Formula; Case; Functional; Remark; Result
non-crystalline InGaZnO₄ formed by cooling at 270 kelvin per picosecond; "O atom (bonded to 1 In, 1 Ga and 1 Zn; 3.28 Å from the defect) at an O vacancy (charge +2; the missing O was bonded to 2 In and 1 Ga; nearest metals In at 2.6 Å, In at 2.6 Å, Zn at 2.8 Å, In at 2.9 Å and Ga at 3.1 Å)"; DFT-r2SCAN; "such values missed their lab check; a learned potential made the glass"; "quadrupole coupling C_Q of ¹⁷O 4.77 MHz; field-gradient asymmetry η 0.12"
amorphous indium gallium zinc oxide with an atomic ratio of In:Ga:Zn = 2:2:1; O atom (bonded to 1 In, 1 Ga and 2 Zn at 1.90 to 2.21 Å), pristine, quenched model 6; LAK on r²SCAN geometries; "such values missed their lab check; a learned potential made the glass"; quadrupole coupling C_Q of ¹⁷O 2.68 MHz
a-In₂O₃; "O atom (bonded to 4 In; 2.71 Å from the defect) at an O vacancy (charge 0; the missing O was bonded to 4 In; nearest metals In at 1.6 Å, In at 1.8 Å, In at 2.4 Å, In at 2.5 Å and In at 3.7 Å)"; DFT-r2SCAN; "such values missed their lab check; a learned potential made the glass"; "quadrupole coupling C_Q of ¹⁷O 2.98 MHz; field-gradient asymmetry η 0.53"
amorphous indium gallium zinc oxide with an atomic ratio of In:Ga:Zn = 1:2:1; O atom (bonded to 1 In and 3 Zn at 1.90 to 2.23 Å), pristine, quenched model 1; HSE06 on r²SCAN geometries; "such values missed their lab check; a learned potential made the glass"; quadrupole coupling C_Q of ¹⁷O 1.42 MHz
amorphous In-Ga-Zn oxide (In:Ga:Zn = 4:2:3); O atom (bonded to 2 In and 2 Ga at 1.92 to 2.18 Å), defect-free, quenched sample 1; LAK on r²SCAN geometries; "such values missed their lab check; a learned potential made the glass"; quadrupole coupling C_Q of ¹⁷O 2.69 MHz
amorphous indium gallium zinc oxide with an atomic ratio of In:Ga:Zn = 2:1:3; "O atom (bonded to 2 In, 1 Ga and 1 Zn; 2.94 Å from the defect) at an O vacancy holding one H (charge -1; as H on metal; the missing O was bonded to 1 In, 1 Ga and 2 Zn; nearest metals In at 1.9 Å, Ga at 1.9 Å, Zn at 2.4 Å, Zn at 2.4 Å and Zn at 3.4 Å)"; HSE06 on r²SCAN geometries; "such values missed their lab check; a learned potential made the glass; it may ionize in a larger cell; metals trap two of the electrons, and in HSE06 such forms are almost never as stable as charge +1"; quadrupole coupling C_Q of ¹⁷O 2.69 MHz
amorphous indium gallium zinc oxide with an atomic ratio of In:Ga:Zn = 1:1:2; "O atom (neighbours Ga at 1.88 Å (which has 4 O), Zn at 1.96 Å (3 O), Zn at 2.06 Å (4 O), Zn at 2.17 Å (4 O); 2.98 Å from the defect) at an O vacancy holding one H (charge -1; as H on metal; the missing O was bonded to 1 In, 1 Ga and 2 Zn; nearest metals Zn at 2.0 Å, Ga at 2.0 Å, In at 2.1 Å, Zn at 2.3 Å and Zn at 3.4 Å)"; DFT-r2SCAN; "such values missed their lab check; a learned potential made the glass; it may ionize in a larger cell; metals trap two of the electrons, and in HSE06 such forms are almost never as stable as charge +1"; "quadrupole coupling C_Q of ¹⁷O 2.49 MHz; field-gradient asymmetry η 0.46"
amorphous In-Ga-O with In:Ga = 1:2; "O atom (bonded to 1 In and 3 Ga; 3.05 Å from the defect) at an O vacancy holding two H (charge +2; as one H on metal and a hydroxyl; the missing O was bonded to 1 In and 2 Ga; nearest metals Ga at 1.8 Å, In at 2.1 Å, Ga at 2.2 Å, In at 3.3 Å and Ga at 3.6 Å)"; LAK on r²SCAN geometries; "such values missed their lab check; a learned potential made the glass; the structure isn't a minimum in HSE06"; quadrupole coupling C_Q of ¹⁷O 2.24 MHz
amorphous In-Ga-Zn oxide (In:Ga:Zn = 5:1:3); "O atom (bonded to 2 In and 1 Zn; 3.15 Å from the defect) at an O vacancy holding one H (charge +1; as H on metal; the missing O was bonded to 1 Ga and 2 Zn; nearest metals Ga at 1.8 Å, Zn at 2.0 Å, Zn at 2.3 Å, Zn at 2.9 Å and Zn at 3.2 Å)"; LAK on r²SCAN geometries; "such values missed their lab check; a learned potential made the glass"; quadrupole coupling C_Q of ¹⁷O 5.29 MHz
amorphous In-Ga-O with In:Ga = 2:1; "O atom (bonded to 3 In; 3.29 Å from the defect) at interstitial H (charge -1; as H on metal; nearest metals Ga at 1.5 Å, Ga at 2.6 Å, Ga at 2.9 Å, In at 2.9 Å and In at 3.3 Å)"; DFT-r2SCAN; "such values missed their lab check; a learned potential made the glass; usually not the lowest form at this charge; includes a lasting rearrangement of the glass"; "quadrupole coupling C_Q of ¹⁷O 3.73 MHz; field-gradient asymmetry η 0.23"
amorphous indium gallium zinc oxide with an atomic ratio of In:Ga:Zn = 1:3:6; "O atom (bonded to 1 Ga and 3 Zn; 3.81 Å from the defect) at an O vacancy (charge +2; the missing O was bonded to 1 Ga and 3 Zn; nearest metals Zn at 2.1 Å, Ga at 2.3 Å, Zn at 2.5 Å, Zn at 2.6 Å and Zn at 3.1 Å)"; HSE06 on r²SCAN geometries; "such values missed their lab check; a learned potential made the glass; includes a lasting rearrangement of the glass"; quadrupole coupling C_Q of ¹⁷O 2.71 MHz
amorphous indium gallium zinc oxide with an atomic ratio of In:Ga:Zn = 2:3:1; O atom (bonded to 1 In and 2 Ga at 1.85 to 2.15 Å), pristine, quenched model 1; DFT-r2SCAN; "such values missed their lab check; a learned potential made the glass"; "quadrupole coupling C_Q of ¹⁷O 4.93 MHz; field-gradient asymmetry η 0.21"
amorphous In-Ga-O with In:Ga = 3:1; O atom (bonded to 1 In and 2 Ga at 1.86 to 2.11 Å), pristine, quenched model 4; HSE06 on r²SCAN geometries; "such values missed their lab check; a learned potential made the glass"; quadrupole coupling C_Q of ¹⁷O 3.25 MHz
amorphous indium gallium zinc oxide with an atomic ratio of In:Ga:Zn = 2:1:1; "O atom (bonded to 2 In, 1 Ga and 1 Zn; 3.84 Å from the defect) at an O vacancy (charge +2; the missing O was bonded to 4 In; nearest metals In at 2.1 Å, In at 2.5 Å, In at 2.6 Å, In at 2.7 Å and Zn at 3.6 Å)"; DFT-r2SCAN; "such values missed their lab check; a learned potential made the glass"; "quadrupole coupling C_Q of ¹⁷O 2.48 MHz; field-gradient asymmetry η 0.35"
amorphous Ga-Zn-O with Ga:Zn = 1:2; "O atom (bonded to 4 Zn; 3.12 Å from the defect) at an O vacancy (charge +2; the missing O was bonded to 1 Ga and 3 Zn; nearest metals Ga at 2.1 Å, Zn at 2.2 Å, Zn at 2.4 Å, Zn at 3.1 Å and Zn at 3.1 Å)"; DFT-r2SCAN; "such values missed their lab check; a learned potential made the glass"; "quadrupole coupling C_Q of ¹⁷O 3.28 MHz; field-gradient asymmetry η 0.47"
amorphous indium gallium zinc oxide with an atomic ratio of In:Ga:Zn = 1:1:4; "O atom (bonded to 3 In and 1 Ga; 3.94 Å from the defect) at interstitial H (charge +1; as a hydroxyl; nearest metals Ga at 2.5 Å, Zn at 2.5 Å, Zn at 2.6 Å, Zn at 2.7 Å and In at 2.8 Å)"; LAK on r²SCAN geometries; "such values missed their lab check; a learned potential made the glass"; quadrupole coupling C_Q of ¹⁷O 2.04 MHz
amorphous indium gallium zinc oxide with an atomic ratio of In:Ga:Zn = 5:1:6; "O atom (bonded to 3 In and 1 Ga; to 2 In and 1 Ga without the defect; 3.79 Å from the defect) at interstitial H (charge -1; as a hydroxyl; nearest metals In at 2.2 Å, Zn at 2.4 Å, Zn at 2.5 Å, In at 2.5 Å and In at 2.9 Å)"; LAK on r²SCAN geometries; "such values missed their lab check; a learned potential made the glass; metals trap two of the electrons, and in HSE06 such forms are almost never as stable as charge +1; includes a lasting rearrangement of the glass"; quadrupole coupling C_Q of ¹⁷O -3.30 MHz
amorphous In-Ga-O with In:Ga = 1:1; "O atom (bonded to 2 In and 2 Ga; 3.16 Å from the defect) at interstitial H (charge -1; as a hydroxyl; nearest metals Ga at 2.5 Å, In at 2.6 Å, Ga at 2.8 Å, In at 3.2 Å and In at 3.3 Å)"; DFT-r2SCAN; "such values missed their lab check; a learned potential made the glass; metals trap two of the electrons, and in HSE06 such forms are almost never as stable as charge +1"; "quadrupole coupling C_Q of ¹⁷O 3.30 MHz; field-gradient asymmetry η 0.33"
amorphous indium gallium zinc oxide with an atomic ratio of In:Ga:Zn = 10:1:1; "O atom (bonded to 3 In and 1 Zn; 3.08 Å from the defect) at an O vacancy (charge 0; the missing O was bonded to 3 In; nearest metals In at 1.3 Å, In at 1.9 Å, In at 2.5 Å, In at 3.6 Å and In at 3.6 Å)"; HSE06 on r²SCAN geometries; "such values missed their lab check; a learned potential made the glass; includes a lasting rearrangement of the glass"; quadrupole coupling C_Q of ¹⁷O 2.45 MHz
amorphous In-Zn-O with In:Zn = 5:1; "O atom (bonded to 2 In and 1 Zn; 2.75 Å from the defect) at an O vacancy holding two H (charge 0; as two H on metals; the missing O was bonded to 4 In and 1 Zn; nearest metals Zn at 1.7 Å, In at 2.4 Å, In at 2.6 Å, In at 2.7 Å and In at 2.7 Å)"; HSE06 on r²SCAN geometries; "such values missed their lab check; a learned potential made the glass"; quadrupole coupling C_Q of ¹⁷O 5.25 MHz
amorphous indium gallium zinc oxide with an atomic ratio of In:Ga:Zn = 3:1:2; "O atom (bonded to 2 In and 2 Zn; 3.37 Å from the defect) (the higher in coupling of 2 such) at an O vacancy holding one H (charge +1; as H on metal; the missing O was bonded to 3 In; nearest metals In at 2.1 Å, In at 2.2 Å, In at 2.6 Å, Zn at 3.3 Å and Zn at 3.5 Å)"; LAK on r²SCAN geometries; "such values missed their lab check; a learned potential made the glass; the sign means little, as η is near 1"; quadrupole coupling C_Q of ¹⁷O 2.22 MHz
amorphous indium gallium zinc oxide with an atomic ratio of In:Ga:Zn = 3:1:1; O atom (bonded to 2 In, 1 Ga and 1 Zn at 1.94 to 2.21 Å), pristine, quenched model 2; LAK on r²SCAN geometries; "such values missed their lab check; a learned potential made the glass"; quadrupole coupling C_Q of ¹⁷O 1.54 MHz
amorphous indium gallium zinc oxide with an atomic ratio of In:Ga:Zn = 3:2:1; O atom (bonded to 3 In at 2.09 to 2.17 Å), pristine, quenched model 1; LAK on r²SCAN geometries; "such values missed their lab check; a learned potential made the glass"; quadrupole coupling C_Q of ¹⁷O 3.20 MHz